amorphous In-Zn mixed oxide with a molar In-to-Zn ratio of 2:1, In atom (bonded to 5 O; 3.94 Å from the defect) at an O vacancy (charge +2; the missing O was bonded to 1 In and 3 Zn; nearest metals Zn at 2.0 Å, Zn at 2.0 Å, Zn at 2.3 Å, In at 2.7 Å and In at 3.3 Å); r²SCAN (remark: not checked against measurements; a learned potential made the glass; without the cell's charged background, about 0.2 eV higher per unit of positive charge; with the core hole its sign may differ); initial-state indium 1s core-electron binding energy minus its mean value in the film without defects: 0.32 eV; In 1s binding energy shift in the initial-state approximation, relative to the same atom without the defect: 0.30 eV
orthorhombic ZrPdSi (space group Pnma), r2SCAN structure, axes b < a < c; r2SCAN with spin–orbit coupling (remark: its Fermi surface is small, so slight doping could change this greatly); ⟨vF⟩: 3.38 ×10⁵ m/s
atomic N adsorbed on θ-TaN(0001), with a full layer of NH in the places of the next N, coverage 1.12 per nm²; vdW-DF2 (remark: not checked against measurements; an idealized termination; a bond of the surface opens); adsorbate binding energy Eb (more negative = stronger binding): -3.43 eV; Ead referenced to 0.5 N₂: 1.69 eV
interlayer of chlorine (3.3 atoms/nm²) sandwiched between Si-terminated (111) surfaces of fluorite-structure CoSi₂, listed from the bottom up, close-packed rows parallel, the two leads aligned; RPBE (remark: the same calculation in r2SCAN missed its lab check; an idealized interface; the parted faces rebuild; a lower structure may exist); work of separation along the weakest cleavage plane: 0.98 J/m²
amorphous Al₂O₃ surface with an OH density of 7.2 nm⁻², bis(ethylcyclopentadienyl)ruthenium adsorbed on a full inhibitor layer of butylphosphonic acid (bound by BuPO3H2 + OH* → PC4H10O3* + H2O; 5.4 per nm²), less one molecule per cell,, 1.11 nm² cell; transition-state theory on rev-vdW-DF2//r2SCAN+rVV10 (remark: not checked against measurements; one patch of a glass that a learned potential made; the reference layer relaxed to a lower form; the slab has a lower form; with estimated vibrations); Arrhenius desorption activation energy of the intact molecule at 250 °C: 0.62 eV; log10 of the rate coefficient for molecular desorption in s⁻¹ at 150 °C: 10.8; log10 of the rate coefficient for molecular desorption in s⁻¹ at 250 °C: 12.2
gas-phase ion-pair formation e⁻ + AlMe2(SiCl3) → AlMe(SiCl3)⁺ + CH3⁻ + e⁻; PBE0-D3(BJ)//ωB97X-D3(BJ) (remark: not checked against measurements); 0 K thermochemical limit for the reaction: 10.11 eV
gas-phase conversion of Pt(CH₂CHCH₂)₂ to Pt(CH₂CHCH₂)(SiH₃) via silylation by Si₂H₆ with release of SiH₃CH₂CHCH₂; transition-state theory with Eckart tunneling on PBE0-D3(BJ)//ωB97X-D3(BJ) (remark: not checked against measurements; the pair may be trapped as a complex); log₁₀ of the second-order rate constant (cm³ molecule⁻¹ s⁻¹) in the infinite-pressure limit at 100 °C: -20.3; log₁₀ of the second-order rate constant (cm³ molecule⁻¹ s⁻¹) in the infinite-pressure limit at 200 °C: -19.1; log₁₀ of the second-order rate constant (cm³ molecule⁻¹ s⁻¹) in the infinite-pressure limit at 300 °C: -18.3; log₁₀ of the second-order rate constant (cm³ molecule⁻¹ s⁻¹) in the infinite-pressure limit at 400 °C: -17.7
free-standing (001) slab of monoclinic (P21/c) ZrO₂ with 6 cation layers, with 1 × (O replaced by 2 F) on each face per 27 Å² cell; HSE06 on r2SCAN+rVV10 geometries (remark: not checked against measurements); E_surf (mean of both faces, relative to the crystal and free HF and H2O at 0 K): -0.10 J/m²; excess energy over the bulk monoclinic (P21/c) polymorph and free HF and H₂O molecules at 0 K: -27.6 meV per cation; oxygen-to-fluorine substitution energy of the bare film per O replaced by 2 F (reactant HF, byproduct H₂O, negative if favorable): -2.639 eV; magnitude of the vacuum potential step across the slab: 0.00 eV; IE shift vs. bare film (from bulk Ev, avg. of both faces): 0.12 eV
adsorbate-free Cu(111), band of the S-C stretch of CH2 bonded to C and S (mixed with the skeletal bend at CH2 bonded to C and S; one mode per cell) at the reacting site after the step EtSH → SEt* + H* (EtSH dissociates at a bond to H), 0.9 nm² cell; PBEsol (remark: not checked against measurements; the product may have lower forms); IIR per cell (E ⊥ surface): 0.3 km/mol
manganese at the Σ5 [001](210) symmetrical tilt grain boundary in fcc rhodium, substituting for Rh, 3.1 solute atoms per nm²; LDA + Landauer transport (remark: the same calculation in r2SCAN missed its lab check on pure metals' clean boundaries; what a magnetic solute adds depends strongly on the functional; may not be converged); solute contribution to the specific grain boundary resistance: 0.094 fΩ m²; area-specific resistance: 0.410 fΩ m²; mean reflection coefficient for electrons: 49.1 %; specific Landauer conductance (per unit area): 1.196 ×10¹⁵ S/m²
amorphous Si₃N₄ film surface with NH₂ and NH site densities of 4.3 and 4.3 nm⁻², respectively, MoCl5 adsorbed on a full inhibitor layer of benzenethiol (bound by PhSH + NH2* → C6H5S* + NH3; 3.4 per nm²), less one molecule per cell,, 1.16 nm² cell; r2SCAN+rVV10 (remark: one patch of a glass that a learned potential made; the slab has a lower form); nearest-neighbour distance from the molecule's Mo to surface N: 2.32 angstrom; z(Mo, precursor) − z(top heavy atom, undisturbed layer): -0.4 angstrom; q_Bader of the adsorbed molecule: -0.27 e
an extra Li atom in amorphous Al2O3, charge +1, mean over cells; PBEsol on r2SCAN geometries (remark: not checked against measurements; a learned potential made the glass); migration energy barrier to a distance of 10 Å, referenced to the lowest site: 1.84 eV
the aqueous equilibrium [MoO4]²⁻ + C2H4O3 ⇌ [MoO3(C2H2O3)]²⁻ + H2O, ligand, in any protonation state: glycolate; r2SCAN-D4/SMD//B3LYP-D4 with no outer waters (remark: not checked against measurements, and ωB97M-V/SMD's mean absolute error on binding constants is 8.1 log units); log K value for the reaction at 25 °C: 6.3
clean NiAl(110), Ti atom (bonded to 4 I, and to Ni of the surface) of intact adsorbed TiI4, coverage 1.08 per nm²; r2SCAN ΔSCF on r2SCAN+rVV10 geometries (remark: not checked against measurements; at best metastable, as a reacted form is lower; less sure for a transition metal in a compound); core-level Ti 2p3/2 binding-energy shift (relative to Ti bonded to 4 I in gaseous titanium tetraiodide, after adding the adsorbate-free surface's work function): -3.63 eV; initial-state part of the Ti 2p3/2 shift (relative to Ti bonded to 4 I in gaseous titanium tetraiodide, after adding the adsorbate-free surface's work function): -0.64 eV; final-state (screening) part of the Ti 2p3/2 shift (relative to Ti bonded to 4 I in gaseous titanium tetraiodide, after adding the adsorbate-free surface's work function): -2.99 eV
monoclinic HfO₂ (space group P2₁/c), Fe in an interstitial position, charge +1, spin 3/2, about Ci symmetry, nucleus: O with 1 Fe at 2.04 Å and 3 Hf at 2.12 to 2.16 Å, 2.04 Å from the atom with the most spin, mean of 2 alike; HSE06; PAW-sphere p spin population of the atom: 0.027 electrons
4H-SiC, defect pair of As on the Si site and O on the C site, 4H polytype, charge +2, spin 1/2, on the hexagonal site of C and the quasi-cubic site of Si, about Cs symmetry, nucleus: As with 3 C at 1.90 Å, part of the defect and with the most spin; HSE06 (remark: the isotropic part lacks core polarization; in a test radical the isotropic part was over 25% off the all-electron value); ⁷⁵As isotropic hyperfine coupling constant a_iso: 1023 MHz; ⁷⁵As anisotropic HFCC (A∥ − A_iso)/2: 203 MHz